Calculated properties

At the ωB97M-V//ωB97X-D3(BJ) level, gas-phase ligand exchange between SiBr4 and SiH2I2 to form SiBr3I and SiH2BrI (remark: not checked against measurements) shows a reaction enthalpy at 298 K of 1.6 kJ/mol, a Gibbs energy of reaction at 100 °C and 1 bar of -4.7 kJ/mol, a Gibbs energy of reaction at 200 °C and 1 bar of -6.3 kJ/mol, a Gibbs energy of reaction at 300 °C and 1 bar of -7.8 kJ/mol and a Gibbs energy of reaction at 400 °C and 1 bar of -9.3 kJ/mol. According to CCSD(T)//ωB97X-D3(BJ), the gas-phase oxidative addition RhCp + HBr → RhHCpBr (remark: the same calculation in ωB97M-V missed its lab check on transition metals' reaction enthalpies) has a reaction enthalpy at 298 K of -232.2 kJ/mol. According to PW6B95-D3(BJ)//ωB97X-D3(BJ), the gas-phase silylation Ru(acac)2(CO)2 + SiH2Cl2 → Ru(SiHCl2)(acac)(CO)2 + Hacac (Hacac: acetylacetone (enol), acac: acetylacetonate) (remark: not checked against measurements) has a reaction enthalpy at 298 K of -20.9 kJ/mol. According to PBE0-D3(BJ)//ωB97X-D3(BJ), the gas-phase protolysis SiCl(CH3)3 + HBr → SiBr(CH3)3 + HCl has a reaction enthalpy at 298 K of 2.1 kJ/mol. According to r²SCAN-D4//ωB97X-D3(BJ), gas-phase ligand exchange between HfH3F and SiH4 to form HfH4 and SiH3F (remark: not checked against measurements) has a reaction enthalpy at 298 K of 137.0 kJ/mol. According to r²SCAN-D4//ωB97X-D3(BJ), gas-phase ligand exchange between MoBr4 and SiH(CH3)3 to form MoHBr3 and SiBr(CH3)3 (remark: not checked against measurements) has a reaction enthalpy at 298 K of 13.9 kJ/mol. At the ωB97M-V//ωB97X-D3(BJ) level, the gas-phase oxidative addition of GeH4 to RhCl3 to form RhH(GeH3)Cl3 (remark: this method missed its lab check on transition metals' reaction enthalpies; a ground state's spin is unsure; a species has a lower, rearranged form) shows a reaction enthalpy at 298 K of -84.2 kJ/mol, a Gibbs energy of reaction at 100 °C and 1 bar of -32.8 kJ/mol, a Gibbs energy of reaction at 200 °C and 1 bar of -18.9 kJ/mol, a Gibbs energy of reaction at 300 °C and 1 bar of -5.4 kJ/mol and a Gibbs energy of reaction at 400 °C and 1 bar of 8.0 kJ/mol. According to PBE0-D3(BJ)//ωB97X-D3(BJ), the gas-phase abstraction Cu(dmap)2 + OH → Cu(CH3N(CH3)CH2C(CH3)O)(dmap) + H2O (dmap: 1-dimethylamino-2-propoxide) (remark: the same calculation in ωB97M-V missed its lab check on transition metals' reaction enthalpies) has a reaction enthalpy at 298 K of -193.6 kJ/mol. According to r²SCAN-D4//ωB97X-D3(BJ), the gas-phase protolysis Sn(CH3)4 + HI → Sn(CH3)3I + CH4 has a reaction enthalpy at 298 K of -149.8 kJ/mol. At the PW6B95-D3(BJ)//ωB97X-D3(BJ) level, gas-phase ligand exchange between TaHBr4 and SiH4 to form TaH2Br3 and SiH3Br (remark: not checked against measurements) shows a reaction enthalpy at 298 K of 62.9 kJ/mol. At the ωB97M-V//ωB97X-D3(BJ) level, the gas-phase abstraction Mo(PhEt)2 + CH3 → Mo(cyclo[C(CH2CH2)CHCHCHCHCH])(PhEt) + CH4 (PhEt: ethylbenzene) (remark: this method missed its lab check on transition metals' reaction enthalpies) shows a reaction enthalpy at 298 K of -15.2 kJ/mol, a Gibbs energy of reaction at 100 °C and 1 bar of -17.5 kJ/mol, a Gibbs energy of reaction at 200 °C and 1 bar of -18.3 kJ/mol, a Gibbs energy of reaction at 300 °C and 1 bar of -19.2 kJ/mol and a Gibbs energy of reaction at 400 °C and 1 bar of -20.1 kJ/mol. According to ωB97M-V//ωB97X-D3(BJ), the gas-phase addition Mo((CH3)3CN)2(N(CH3)2)2 + CH3OH -> Mo((CH3)3CNH)((CH3)3CN)(N(CH3)2)2(CH3O) (remark: not checked against measurements) has a reaction enthalpy at 298 K of -25.7 kJ/mol, a Gibbs energy of reaction at 100 °C and 1 bar of 53.3 kJ/mol, a Gibbs energy of reaction at 200 °C and 1 bar of 73.1 kJ/mol, a Gibbs energy of reaction at 300 °C and 1 bar of 92.5 kJ/mol and a Gibbs energy of reaction at 400 °C and 1 bar of 111.5 kJ/mol. According to PBE0-D3(BJ)//ωB97X-D3(BJ), the gas-phase abstraction by CH3 from Ir(N,N'-dimethylacetamidinate)(CO)2, giving Ir(CH3NC(CH2)NCH3)(CO)2 + CH4 (Me-amd: N,N'-dimethylacetamidinate) (remark: the same calculation in ωB97M-V missed its lab check on transition metals' reaction enthalpies) has a reaction enthalpy at 298 K of -41.1 kJ/mol. At the CCSD(T)//ωB97X-D3(BJ) level, the gas-phase ligand exchange WH3Br2 + BH3 → WH4Br + BH2Br (remark: not checked against measurements; strong spin-orbit coupling is left out) shows a reaction enthalpy at 298 K of 73.8 kJ/mol. At the ωB97M-V//ωB97X-D3(BJ) level, the homogeneous gas-phase protolytic reaction between In(CH3)2(NH2) and NH3 producing In(CH3)(NH2)2 and CH4 shows a reaction enthalpy at 298 K of -31.6 kJ/mol, a Gibbs energy of reaction at 100 °C and 1 bar of -28.7 kJ/mol, a Gibbs energy of reaction at 200 °C and 1 bar of -28.4 kJ/mol, a Gibbs energy of reaction at 300 °C and 1 bar of -28.1 kJ/mol and a Gibbs energy of reaction at 400 °C and 1 bar of -28.0 kJ/mol. According to PBE0-D3(BJ)//ωB97X-D3(BJ), the gas-phase abstraction Ru(cymene)(chd) + CH3 → Ru(cyclo[CH2CHCHCHCHCH])(cymene) + CH4 (chd: 1,3-cyclohexadiene, cymene: p-cymene) (remark: the same calculation in ωB97M-V missed its lab check on transition metals' reaction enthalpies) has a reaction enthalpy at 298 K of -78.0 kJ/mol.